Calculated properties

gaseous Co(NH2)(chd), name: amido(1,3-cyclohexadiene)cobalt by r2SCAN-D4//ωB97X-D3(BJ) (remark: not checked against measurements; a ground state's spin is unsure) → IE_v 6.78 eV, adiabatic ionisation energy 6.68 eV, vertical EA 0.34 eV, adiabatic EA 0.35 eV, anion VDE 1.21 eV
gas-phase dissociative electron attachment e⁻ + PEt3 → PEt2⁻ + C2H5 by r2SCAN-D4//ωB97X-D3(BJ) (remark: not checked against measurements) → thermodynamic threshold (T = 0 K) 2.03 eV
zb-AlN:Ca,Zr with Ca on 4.17% and Zr on 4.17% of cation sites, zero pressure, one Al<sub>44</sub>Ca<sub>2</sub>Zr<sub>2</sub>N<sub>48</sub> SQS by DFT-PBEsol (remark: not checked against measurements) → lattice constant a 4.435 angstrom
O-covered Mo(110) (0.50 ML, threefold sites, 2×1), surface Mo atom (bonded to O and 10 Mo, and to N of the adsorbate; 1.0 Å below the adsorbate-free surface's top heavy atom) beside intact adsorbed aniline, surface concentration Γ = 0.89 nm⁻² by PBEsol ΔSCF on r2SCAN+rVV10 geometries (remark: its lab check passed, but had no case like this) → Mo 3d5/2 core-electron binding energy (CEBE) from E<sub>F</sub> on a scale anchored to one measured line 228.08 eV, ΔBE(Mo 3d5/2) vs. the substrate peak 0.18 eV
cubic Ir (Fm-3m), N<sub>i</sub> defect, p(NH<sub>3</sub>) = p(H<sub>2</sub>) = 1 bar, assuming no compound formation by PBEsol on rescaled r2SCAN geometries (remark: the same calculation in r2SCAN missed its lab check on heats of solution) → log10 of the nitrogen solubility (atoms per host atom) at 100 °C -49.9, log10 of the nitrogen solubility (atoms per host atom) at 400 °C -27.1, log10 of the nitrogen solubility (atoms per host atom) at 800 °C -16.4
CoSi2 (Fm-3m), free-standing 1.84 nm thick (111) film, 18 atomic layers, both faces Si-terminated and cut 0.77 Å above the next Co layer, with 8.2 F atoms/nm² adsorbed in an ordered layer on the top face by DFT-r2SCAN (remark: partly reconstructed from the ideal cut) → relaxed d_1,2 (top layer = 1) 1.003 angstrom, relaxed d_2,3 (top layer = 1) 0.273 angstrom, relaxed d_3,4 (top layer = 1) 1.758 angstrom
clean (111) surface of copper, reaction [C4H8S]H* + RuO4 → [C4H8S]ORuO2(OH)* at a full inhibitor layer of butanethiol (bound by BuSH → C4H9S* + ½ H2; 6.1 per nm²), supercell area of 1.48 nm² by optB88-vdW//r2SCAN+rVV10 (remark: not checked against measurements; an unconfirmed saddle) → ΔE<sub>TS</sub> (vs. separated reactants) 0.38 eV
Al<sub>0.25</sub>Ga<sub>0.75</sub>N(0001)–Al<sub>2</sub>O<sub>3</sub> interface structure, O atom (bonded to 3 Al at 1.74 to 1.97 Å; 1.1 Å from the defect's centre; 4.7 Å into the amorphous Al2O3 from the interface at the N face (000-1) of Al0.25Ga0.75N) at an O vacancy (charge +2; 3.9 Å into the amorphous Al2O3 from the interface at the N face (000-1) of Al0.25Ga0.75N) in a stack by r2SCAN ΔSCF on HSE06 geometries (remark: atoms' shifts narrowly missed their lab check; one small model of the interface; the glass has partly ordered; includes a wider rearrangement of the stack; atoms move off their sites) → O 1s core-level shift (CLS) referenced to the same atom in the defect-free cell 1.26 eV
dimerized 2×1 (100) surface of Si<sub>0.5</sub>Ge<sub>0.5</sub> with one hydrogen atom chemisorbed on each dimer atom, band of the Ge-H stretch of GeH bonded to Ge and two Si (one mode per cell) at the reacting site after the step Si-H* + Hf(NMe2)4 → Si-Hf(NMe2)3* + HNMe2, simulation cell of 1.2 nm² by rev-vdW-DF2 (remark: one random arrangement of the alloy; the product may have lower forms) → d<sub>avg</sub> of the bonds involved in the stretching mode 1.559 angstrom
F + Ir system (two neutral atoms in free space), pair potential normalized to the Coulomb repulsion of the bare nuclei, lowest electronic state obtained by scalar-relativistic r2SCAN (remark: not checked against measurements) → interatomic screening function at 0.5 Å separation 0.0512, interatomic screening function at 0.6 Å separation 0.0331, interatomic screening function at 0.7 Å separation 0.0214
a shorted capacitor of polar (Pca21) Hf0.5Zr0.5O2 (111) between Ru(0001) electrodes, 6 cation planes thick, ordered alloy, hcp Ru strained to fit the film, abrupt single-domain model, polarization counted from cubic fluorite, with 1/2 O added and 1/2 H added for each outermost cation at its top interface, polarized toward the top interface, at the interface that the polarization points toward by r2SCAN+rVV10 (remark: not checked against measurements; the film became distorted at an interface; the film reconstructed here) → interfacial H–Ru contact density (H in the film, Ru in the electrode) 2.2 per nm², shortest H(film)–Ru(electrode) distance 1.64 angstrom, mean contact distance d(H_film–Ru_electrode) 1.64 angstrom, interfacial O–Ru contact density (O in the film, Ru in the electrode) 11.0 per nm², shortest O(film)–Ru(electrode) distance 1.96 angstrom, mean contact distance d(O_film–Ru_electrode) 2.16 angstrom
the sublimation 1/2 Zn2(C6H14NO)2(Et)2(s) → ZnC8H19NO(g) (C6H14NO has SMILES CC([O-])CCN(C)C), molecular crystal, space group P-1, 2 formula units per primitive cell by r2SCAN+rVV10//rev-vdW-DF2 (remark: the same calculation in rev-vdW-DF2 missed its lab check on differences between like compounds; the volume may be wrong, to judge by measurements) → sublimation energy excluding zero-point and thermal contributions 165.5 kJ/mol, enthalpy of sublimation at 298 K 161.3 kJ/mol
amorphous In-Ga-Zn-O (In:Ga:Zn = 2:2:1), O atom (bonded to 1 In, 1 Ga and 1 Zn at 1.79 to 2.08 Å), defect-free, melt-quenched sample 1 by LAK on r2SCAN geometries (remark: such values missed their lab check; a learned potential made the glass) → oxygen-17 quadrupolar coupling C_Q 4.78 MHz
gaseous HNiPr2, name: diisopropylamine by binary-encounter-Bethe (BEB) theory on Hartree-Fock orbitals with an ωB97M-V threshold (remark: not checked against measurements) → Maxwellian EII rate coefficient at kT_e = 2 eV 3.9e-16 m³/s, Maxwellian EII rate coefficient at kT_e = 3 eV 3.1e-15 m³/s, Maxwellian EII rate coefficient at kT_e = 5 eV 2.1e-14 m³/s, Maxwellian EII rate coefficient at kT_e = 10 eV 1.2e-13 m³/s
Mn + Ga system (two neutral atoms in free space), lowest-energy state found, separate α and β spatial orbitals by scalar-relativistic MP2 (remark: less sure, as one determinant describes the pair poorly; unlike r2SCAN's) → difference between the numbers of majority- and minority-spin electrons at 1.2 Å 0.00
hydrogenated amorphous SiCN with 21 atomic percent hydrogen (simulated as Si<sub>46</sub>N<sub>32</sub>C<sub>26</sub>H<sub>28</sub>), reaction Si-N + NH3 → Si-NH2 + H-N of one molecule with one Si-N bond, attack on one representative Si center with 1 H, 2 N and 1 C neighbors, breaking its 1.73 Å bond to the N that bridges 3 Si at 123° and 126° to that bond by r2SCAN on r2SCAN+rVV10 geometries (remark: the same calculation in r2SCAN+rVV10 missed its lab check on reaction energies; the glass is a bond-switching model; other bonds change too; this glass's gap and easiest reactions may be those of defects; the attacked bond doesn't fully break) → Δ<sub>r</sub>E relative to the infinitely separated molecule and glass, negative if exoergic 1.93 eV
α-AlF<sub>3</sub>(01-12), five-coordinated site, reaction Al* + 3 F* + 3 HNMe2(g) → Al vacancy + Al(NMe2)3(g) + 3 HF(g) at a top Al atom (originally bonded to 5 F), cell area 1.92 nm² by rev-vdW-DF2//r2SCAN+rVV10 (remark: r2SCAN+rVV10 missed its lab check on which materials etch) → energy change of the overall reaction per etched atom 7.78 eV
Lu3TlC (Pm-3m), r2SCAN structure by r2SCAN + SOC + Boltzmann transport with a constant mean free path (remark: the same calculation in r2SCAN missed its lab check; its Fermi surface is small, so slight doping could change this greatly) → apparent charge-carrier density from the modulus of the mean Hall constant at 295 K 0.0196 ×10²² cm⁻³, Hall mobility at 295 K normalized to a 1 nm mean free path 9.11 cm² V⁻¹ s⁻¹
bare TiN(100) slab, reaction [C2H3O2]* + Ru(EtCp)(dmpd) → dmpd* + [C2H3O2]Ru(EtCp)* (Ru(EtCp)(dmpd) = (2,4-dimethylpentadienyl)(ethylcyclopentadienyl)ruthenium) at a full inhibitor layer of acetic acid (bound by AcOH → C2H3O2* + ½ H2; 5.6 per nm²), less one molecule per cell,, 1.78 nm² slab cell, gas phase at 10 Pa by transition-state theory on rev-vdW-DF2//r2SCAN+rVV10 (remark: not checked against measurements; from a constrained structure, not a true saddle; the final products' energy is unknown; with estimated vibrations) → lg(r<sub>net</sub> / s⁻¹) per site, competing pathways excluded, T = 150 °C -44.4, lg(r<sub>net</sub> / s⁻¹) per site, competing pathways excluded, T = 250 °C -36.2, lg(r<sub>net</sub> / s⁻¹) per site, competing pathways excluded, T = 350 °C -30.6
zinc-blende AsGa (F-43m), P<sub>Ga</sub> defect, with 1 × 10²⁰ cm⁻³ of charge-neutral defects by r2SCAN + T-matrix and Boltzmann transport (remark: this method missed its lab check) → average rate of phonon scattering by defects at 0.5 THz 0.98 ns⁻¹, average rate of phonon scattering by defects at 1 THz 39 ns⁻¹, average rate of phonon scattering by defects at 1.5 THz 290 ns⁻¹, average rate of phonon scattering by defects at 2 THz 100 ns⁻¹, average rate of phonon scattering by defects at 3 THz 47 ns⁻¹, average rate of phonon scattering by defects at 4 THz 29 ns⁻¹
gas-phase ion-pair formation e⁻ + BH2Et → BH2⁻ + C2H5⁺ + e⁻ by r2SCAN-D4//ωB97X-D3(BJ) (remark: not checked against measurements; a ground state's spin is unsure) → thermodynamic threshold (T = 0 K) 11.82 eV
MnBr(CO)⁻ + CO⁺ ion-pair channel of gas-phase MnBr(CO)<sub>2</sub> under electron impact by PBE0-D3(BJ)//ωB97X-D3(BJ) (remark: not checked against measurements) → thermodynamic threshold (T = 0 K) 13.44 eV
4H-SiC (P63mc), Sr on C's site, on the 2a site with 4 Si neighbours at a mean 1.89 Å by r2SCAN with HSE06 band edges (remark: a charge may not be stable; an unsure finite-size correction; the host's gap may be too narrow) → (5+/4+) level relative to the valence band maximum 0.11 eV, (5+/4+) level's depth below the conduction band minimum 3.03 eV
cubic AlPt (P2<sub>1</sub>3), unsupported (100) film with a thickness of 1.46 nm, made, 12 atomic layers, both surfaces Al/Pt-terminated and cut 0.92 Å above the next Al/Pt plane, T = 300 K, transport along the lower-conductivity in-plane <100> direction by PBEsol + non-self-consistent spin-orbit coupling on rescaled r2SCAN geometries (remark: not checked against measurements) → width-normalized ballistic conductance 4.57 G₀/nm, area-specific ballistic conductance G<sub>bal</sub>/A 0.242 ×10¹⁵ S/m², conductance per unit cross section relative to bulk in the ballistic limit 1.23, (σ/τ)/(σ/τ)_bulk at equal constant τ 1.21